r2SCAN molecular dynamics gives the recoil ejection of HfF from the surface of initially bare monoclinic HfO2(-111), then modified (O replaced by 2 F: 0.8 per nm²) (kick along the outward normal to the group HfF as a whole with ligands that it shared with its neighbours, which has 6 Hf-O and 2 F-Hf bonds to the surface and whose Hf lies 1.59 Å below the highest atom, 1.31 nm² cell at 0 K) (remark: not checked against measurements; it probably comes clear as an ion, and the cost of making it neutral is counted; may be off, as the trajectory didn't conserve energy well; the threshold for a recoil of one of its atoms alone could be quite different) a threshold recoil energy (at which the Hf leaves as HfFO2) of 22.0 eV.

r2SCAN molecular dynamics gives the recoil ejection of O from the surface of TiN(100) slab, bare before N was replaced by 2 O at 11.2 per nm² (0.71 nm² slab at 0 K, O launched along the outward normal from 0.08 Å below the top atom, 2 bonds to substrate Ti) (remark: not checked against measurements) a threshold recoil energy of 11.0 eV and a ratio of the threshold recoil energy to the frozen-atom removal energy of 1.20.